{"compound": "α-quartz SiO₂", "system": "point defect Cu_Si", "method": "DD-RSH-CAM", "remark": "less sure for a partly filled d or f shell; the host's gap may be too wide; this method missed its lab check", "transition level above valence band (0/-1) [eV]": 3.72, "transition level below conduction band (0/-1) [eV]": 7.20, "transition level above valence band (-1/-2) [eV]": 6.02, "transition level below conduction band (-1/-2) [eV]": 4.91}